{"compound": "surface step [Al(C2H5)(acac)]_ads → [Al(C2H5)]_ads + [acac]_ads on the Al/Rh-terminated (110) facet of RhAl", "system": "acac: acetylacetonate", "method": "rev-vdW-DF2", "remark": "this method missed its lab check; the surface itself rearranges; DFT didn't follow the whole path", "forward activation barrier from the adsorbed reactant [eV]": 1.19}
{"compound": "reaction Al(CH3CH(CH2)CH3)2(N(CH3)2)* → Al(CH3CH(CH2)CH3)(N(CH3)2)* + CH3CH(CH2)CH3* on Al-terminated γ-TiAl(110)", "method": "r2SCAN+rVV10//rev-vdW-DF2", "remark": "the same calculation in rev-vdW-DF2 missed its lab check; the slab's lower magnetic state isn't used", "forward activation barrier from the adsorbed reactant [eV]": 0.02, "apparent activation energy relative to the gas-phase reactant [eV]": -1.97}
{"compound": "decomposition of surface-bound Mo(CH2CHCHCH2) to surface-bound Mo(CH2CHCCH2) and hydrogen adatom on Mo(110)", "method": "r2SCAN+rVV10//rev-vdW-DF2", "remark": "the same calculation in rev-vdW-DF2 missed its lab check", "forward activation barrier from the adsorbed reactant [eV]": 0.96}
{"compound": "the reaction CH3C(N)NH* → CH3C(N)N* + H* on Co(0001)", "method": "optB88-vdW//rev-vdW-DF2", "remark": "the same calculation in rev-vdW-DF2 missed its lab check", "forward activation barrier from the adsorbed reactant [eV]": 1.22}
{"compound": "splitting of chemisorbed CH3CH(CH3)NCHC into adsorbed CH3C(CH3)NCHC and a hydrogen adatom on Si-terminated NiSi2(111)", "method": "RPBE//rev-vdW-DF2", "forward activation barrier from the adsorbed reactant [eV]": 1.49}
{"compound": "decomposition of surface-bound CCHCHCHCO to surface-bound CCHCHCHC and oxygen adatom on Rh(111)", "method": "optB88-vdW//rev-vdW-DF2", "remark": "the same calculation in rev-vdW-DF2 missed its lab check", "forward activation barrier from the adsorbed reactant [eV]": 1.37}
{"compound": "dissociation of adsorbed CH4 into adsorbed CH3 and H on Al/Ni-terminated NiAl(110) with 12.8 preadsorbed Al atoms per nm²", "system": "in-plane cell area 0.94 nm²", "method": "r2SCAN+rVV10//rev-vdW-DF2", "remark": "the same calculation in rev-vdW-DF2 missed its lab check on clean surfaces' barriers", "forward activation barrier from the adsorbed reactant [eV]": 1.59, "apparent activation energy relative to the gas-phase reactant [eV]": 1.48, "TS energy shift, covered minus clean surface, gas-referenced [eV]": 0.30}
{"compound": "the reaction AlCl2F* → AlClF* + Cl* on Al/Ir-terminated IrAl(110)", "method": "RPBE//rev-vdW-DF2", "forward activation barrier from the adsorbed reactant [eV]": 0.42, "apparent activation energy relative to the gas-phase reactant [eV]": -0.89}
{"compound": "reaction Ir(cyclo[CH2CHCHCHCHCH])(EtCp)* → Ir(EtCp)* + cyclo[CH2CHCHCHCHCH]* on Ir(211)", "method": "rev-vdW-DF2", "remark": "this method missed its lab check; close to its periodic image, so may depend on the cell's size; an earlier saddle may be higher", "forward activation barrier from the adsorbed reactant [eV]": 0.09}
{"compound": "splitting of surface-bound CH3CCH into surface-bound CH3CC and one hydrogen adatom on the (001) face of beta-Mo2N terminated by molybdenum and nitrogen", "method": "optB88-vdW//rev-vdW-DF2", "remark": "the same calculation in rev-vdW-DF2 missed its lab check", "forward activation barrier from the adsorbed reactant [eV]": 0.44, "apparent activation energy relative to the gas-phase reactant [eV]": -2.24}
{"compound": "reaction CH* → C* + H* on Si-terminated Mo3Si(110)", "method": "optB88-vdW//rev-vdW-DF2", "remark": "the same calculation in rev-vdW-DF2 missed its lab check", "forward activation barrier from the adsorbed reactant [eV]": 1.34}
{"compound": "CH3CH2CH2C* → CH3CH2CHC* + H* on the Si-terminated tetragonal WSi2(112) surface", "method": "optB88-vdW//rev-vdW-DF2", "remark": "the same calculation in rev-vdW-DF2 missed its lab check", "forward activation barrier from the adsorbed reactant [eV]": 1.12}
{"compound": "bond scission in adsorbed CH3NCH yielding CH3NC* + H* on the Si/Ti-terminated (131) plane of the C54 polymorph of TiSi2 (Miller indices for a < b < c)", "method": "RPBE//rev-vdW-DF2", "forward activation barrier from the adsorbed reactant [eV]": 0.71}
{"compound": "splitting of chemisorbed Al(CH3O)Cl2 into adsorbed Al(CH3O)Cl and a chlorine adatom on Al-terminated Al3Ta(110)", "method": "r2SCAN+rVV10//rev-vdW-DF2", "remark": "the same calculation in rev-vdW-DF2 missed its lab check", "forward activation barrier from the adsorbed reactant [eV]": 0.66, "apparent activation energy relative to the gas-phase reactant [eV]": -2.36}
{"compound": "the reaction CH3CH(CH3)N* → CH3C(CH3)N* + H* on Ni(111)", "method": "RPBE//rev-vdW-DF2", "forward activation barrier from the adsorbed reactant [eV]": 0.95}
{"compound": "the reaction PtCl2* → PtCl* + Cl* on Si-terminated PtSi(011) (axes b < a < c)", "method": "r2SCAN+rVV10//rev-vdW-DF2", "remark": "the same calculation in rev-vdW-DF2 missed its lab check; the surface itself rearranges", "forward activation barrier from the adsorbed reactant [eV]": 0.49}